DFT results

| compound | system | method | remark | result |
|---|---|---|---|---|
| bare Ru(0001) versus methylated amorphous SiO2 (a model of SiOCH), with 2.8 Si-CH3 and 1.4 OH per nm² | initial uptake of tricarbonyl(trimethylenemethane)ruthenium after the inhibitor acetylacetone (enol) (100 Pa; a layer with a one-molecule gap in each cell wherever it stays), under 10 Pa of precursor | transition-state theory on optB88-vdW//r²SCAN+rVV10 (no better than guessing on published processes) | r2SCAN+rVV10 missed its lab check on sticking probabilities; first steps on ideal surfaces, not a film's selectivity; one patch of a glass that a learned potential made; the slab may have a lower form; this approach missed its lab check on selectivity; uptake on Ru(0001) is rough; uptake on SiOCH may be too low | log10 of the uptake selectivity for Ru(0001) over SiOCH (ratio of rates) at 150 °C 8.1 |
| amorphous In-Ga-Zn-O (In:Ga:Zn = 2:2:1) | O atom (bonded to 1 In and 2 Ga; 2.80 Å from the defect) at interstitial H (charge -1; as a hydroxyl; nearest metals Ga at 2.4 Å, In at 2.6 Å, In at 2.6 Å, In at 2.6 Å and In at 2.9 Å) | DFT-r2SCAN | such values missed their lab check; a learned potential made the glass; it may ionize in a larger cell; metals trap two of the electrons, and in HSE06 such forms are almost never as stable as charge +1 | electric quadrupole coupling constant C_Q of the O-17 nucleus 4.74 MHz; EFG asymmetry parameter η 0.59 |
| CH3N(CH)CH3* dissociation to CH3N(C)CH3* + H* at the (111) surface of rhodium | - | harmonic transition-state theory on rev-vdW-DF2 | this method missed its lab check on barriers | log10 k_fwd (s⁻¹) at 200 °C 10.0; log10 k_fwd (s⁻¹) at 300 °C 10.7; log10 k_fwd (s⁻¹) at 400 °C 11.2; base-10 logarithm of the per-site reverse rate constant in s⁻¹ at 300 °C and unit coverages 3.2 |
| pseudomorphic Al film on Mg(0001) | - | rev-vdW-DF2 | the same calculation in r2SCAN+rVV10 missed its lab check on wetting | ΔE per atom for adding monolayer 1 from unstrained bulk metal (< 0 for wetting) 0.36 eV; layer-resolved formation energy per atom, ML 2, relative to unstrained bulk metal 0.09 eV; layer-resolved formation energy per atom, ML 3, relative to unstrained bulk metal 0.08 eV; γ(1 ML/substrate) − γ(bare substrate), with μ_metal = E_bulk 0.65 J/m2; adsorption energy per atom of the first monolayer, free-atom reference (positive = exothermic) 2.99 eV; energy of the substrate-capped first monolayer relative to the uncapped overlayer, per film atom -0.24 eV |
| the gas-phase dissociative electron attachment e⁻ + MoCl5(NHMe2) → MoCl4(NHMe2)⁻ + Cl | - | B2GP-PLYP-D3(BJ)//ωB97X-D3(BJ) | not checked against measurements | thermodynamic threshold (T = 0 K) -0.61 eV |
| SiH4* dissociation to SiH3* + H* on O/Mo(110) with 10.7 O atoms/nm² | supercell area of 1.12 nm² | RPBE//rev-vdW-DF2 | an adsorbed state may be short-lived; it may split as it lands; the layer has a lower arrangement that the search missed | activation energy from the adsorbed reactant 0.70 eV |
| wet-etch reaction in which liquid water breaks the Ge-Ge bond of germanium modeled as a GeH(GeH3)2-GeH3 cluster | direct pathway with no adduct intermediate, in pure water, 3 extra water molecules treated explicitly | LC-ωPBE-D3(BJ)/SMD//B3LYP-D4 | this method missed its lab check | ΔG(separated reactants → reactant complex) at 25 °C 16.1 kJ/mol; Gibbs energy of the first intermediate relative to the separated reactants (with the bond broken and a new group on the center, 25 °C) 176.7 kJ/mol; G_rel of intermediate 2 after bond scission and attachment of a new group to the center (25 °C, reference: separated reactants) 170.7 kJ/mol; ΔG of the product complex vs. separated reactants (25 °C) 42.7 kJ/mol |
| B1 MgO | interstitial Cu atom, defect charge +1, carrier-phonon scattering not included | PBEsol (partly with r²SCAN force constants) + T-matrix and Boltzmann transport | the same calculation in r2SCAN missed its lab check on dopants that give free carriers; the defect's scattering is probably a little low; may not be converged in the phonon mesh; rough, as an atom is too loosely held to be harmonic | κ_L at room temperature with 1 × 10¹⁷ defects/cm³ 54.2 W/mK; k_L (300 K, defect conc. 1e18 cm⁻³) 53.6 W/mK; κ_lat(300 K) at a defect concentration of 1×10¹⁹ cm⁻³ 49.5 W/mK; κ_latt(300 K) at a defect concentration of 1×10²⁰ cm⁻³ 33.0 W/mK; lattice thermal conductivity at room temperature for a defect concentration of 1 × 10²¹ cm⁻³ 11.2 W/mK |
| thermal ALD of Ir on Ir(111) from Ir(C2H4)2Cp, then O2 | doses: 10 Pa for 2 s then 100 Pa for 10 s, with 5 s purges | a mean-field microkinetic model on optB88-vdW//rev-vdW-DF2 (worse than guessing on published processes) | this model missed its lab check; the model has no sink for the precursor's carbon, so any that stays limits growth; no growth of Ir, with solid C favoured; that may be false, as this functional puts deposition too far uphill; not yet steady | net Ir GPC at 100 °C 0.00 atoms/nm² |
| Mo(HN(CH3)2)N adsorbed on Mo/N-terminated β-Mo2N(001) | - | rev-vdW-DF2 | the program warned about an electronic state | Bader net charge Q_ads -0.30 e; change in work function due to adsorption of one adsorbate per 1.08 nm² -1.16 eV; highest-frequency harmonic mode of the adsorbate 3329 cm⁻¹ |
| the gas-phase dissociative electron attachment e⁻ + n-C5H12 → CH3CH2CHCH2CH3 + H⁻ | parent molecule: pentane | ωB97M-V//ωB97X-D3(BJ) | not checked against measurements | thermodynamic threshold (T = 0 K) 3.39 eV |
| the reaction SiH3OH* → SiH2OH* + H* on Si-terminated Mo5Si3(110) | - | RPBE//rev-vdW-DF2 | not checked against measurements | energy of reaction with all species adsorbed separately -0.67 eV |